Simulation summary

Within DFT-PBEsol, NbPt2Al3 (P4/mmm) is found to have a K<sub>0</sub> of 182 GPa.
TiNb<sub>2</sub>V (No. 216) was studied in MACE-MPA-0 (machine-learned potential), where its K<sub>0</sub> equals 126 GPa.